Calculated properties

Calculations on SnZn3Hf4O12 (space group Im-3) with PBEsol yield an enthalpy of formation of -2.67 eV atom⁻¹.
Calculations on Sr2GeCrO6 (space group P-3m1) with BLYP (remark: doubtful: it includes the strain energy of another functional's geometry) yield an enthalpy of formation of -2.21 eV atom⁻¹.
Calculations on TiMoVN3 (space group Imm2) with PBEsol yield a density of states within about 0.2 eV of the Fermi energy of 0.630 states/eV per atom.
Calculations on ordered Mg0.5Zn0.5GeO2 (space group Cm) with MACE-MPA-0 (machine-learned potential) yield a highest zone-center phonon frequency of the computed cell of 565.1 cm-1 and a total energy with respect to the Pm configuration with 50% unlike-atom pairs of 8.495 meV/atom.
With PBE, we obtain for PdIn2 (space group R3m) a mass per unit volume of 8.693 g cm⁻³, an average nearest-neighbor distance ⟨d_NN⟩ of 2.793 Å, a unit-cell parameter a of 3.346 Å, a c lattice constant of 19.86 Å and an average nearest-neighbor distance at the 6-coordinate Pd site of 2.796 Å.
Calculations on ZrNi4As2 (space group P42/mnm) (biaxial ε_∥ = +2%, (001) plane) with PW91+SOC yield a density of states within about 0.4 eV of the Fermi energy of 0.754 states/eV per atom.
With PBEsol, we obtain for Zr3SiO8 (space group Immm) an enthalpy of formation of -3.22 eV atom⁻¹.
With r²SCAN, we obtain for KLi2Mn6O12 (space group P-3) a net magnetic moment μ of 1.00 μ_B/atom.